Computed values

ordered zinc-blende In0.5Ga0.5As, migration of the calcium interstitial, q=+2 by r2SCAN meta-GGA → Em in the (0 0 1) plane 1.24 eV